Calculated properties

V$_{\mathrm{Bi}}$ (q = 0) in rhombohedral BiPt$_{2}$Se$_{3}$ in R$\bar{3}$m (48-atom cell) was studied in r²SCAN+D3(BJ), where its density of states within about 0.4 eV of the Fermi level equals 0.383 states/eV per atom.

Within r2SCAN, Cu$_{\mathrm{Cr}}$ in L12 Pt$_{3}$Cr (1 in 8) is found to have a density of states within about 0.4 eV of the Fermi level of 1.086 states/eV per atom, a spin polarisation near the Fermi level of 43.96 % and a largest spin moment on one atom of 3.145 μB.

monoclinic Pt$_{7}$CaBa$_{2}$B$_{2}$ in C2/m was studied in r2SCAN, where its density of states within about 0.4 eV of the Fermi level equals 0.224 states/eV per atom.

Fe$_{\mathrm{Ge}}$ (q = 0) in tetragonal ordered LaFeGe$_{0.5}$Si$_{0.5}$ in P4mm (24-atom cell) was studied in PBEsol, where its density of states within about 0.4 eV of the Fermi level equals 0.970 states/eV per atom, its spin polarisation near the Fermi level equals -3.44 %, its net spin moment of the cell equals 2.861 μB and its largest spin moment on one atom equals 2.110 μB.

Within HSE06, V$_{\mathrm{Y}}$ (q = 0) in tetragonal SnAu$_{4}$Y in P4/mmm (24-atom cell) is found to have a density of states within about 0.4 eV of the Fermi level of 0.319 states/eV per atom.

tetragonal NpAsSe in P4/nmm was studied in SOGGA, where its density of states within about 0.4 eV of the Fermi level equals 1.916 states/eV per atom, its spin polarisation near the Fermi level equals 88.75 % and its largest spin moment on one atom equals 3.549 μB.

A neutral Al-on-Ga antisite in BaZnGa2Al in I-4m2 (25-atom cell) was studied in HSE06, where its density of states within about 0.4 eV of the Fermi level equals 0.286 states/eV per atom.

Within r2SCAN, tetragonal PdRu$_{3}$Sc$_{4}$ in P4/mmm is found to have a density of states within about 0.4 eV of the Fermi level of 0.533 states/eV per atom.